First-principles data

- potassium beryllium antimonide KBeSb [#194]: TASK CBM effective mass 0.51 m0
- VTl₃Se₃S [#160]: HSE06 hybrid DFT (remark: doubtful) directionally averaged hole effective mass (harmonic mean) 0.870 m0
- ZrHf₃CN₃ [#47]: HSE06 hybrid DFT (remark: without LO-TO splitting) highest-frequency Γ mode without LO–TO splitting 618 cm-1
- CaCo3B [Pm-3m]: r2SCAN meta-GGA frequency of the lowest Γ-point optical mode (negative values denote imaginary frequencies) -77.72 cm-1